When unstrained GaSe (phase not stated) is measured, the electronic permittivity is 7.443 (high frequency) and the refractive index is 2.6 (mid-infrared). According to PBE+D3(BJ), gamma-gallium(II) selenide (-1.5% (0001) biaxial strain) (remark: doubtful) has a relative permittivity ε_r (electronic contribution, averaged over directions) of 7.920 and a mean long-wavelength refractive index of 2.814.

According to PBE+D3(BJ)-ATM, Al2PAs (space group P3m1, trigonal) has a relative permittivity ε_r (electronic contribution, averaged over directions) of 8.737 and a mean long-wavelength refractive index of 2.956.

At the GGA-PBEsol level, TiSiC2 (space group P3m1) (remark: doubtful) shows a relative permittivity ε_r (electronic contribution, averaged over directions) of 13.90.

At the GGA-PBEsol level, In5AlP6 (space group P-4m2) (remark: doubtful) shows a relative permittivity ε_r (electronic contribution, averaged over directions) of 10.98 and a mean long-wavelength refractive index of 3.313.